First-principles data

crystal & space group & theory & E$_{form}$ [eV per atom] \\
\hline
ordered Ga$_{0.5}$Al$_{0.5}$N & P3m1, no. 156 & PET-OMat-S (machine-learned potential) & -1.0 \\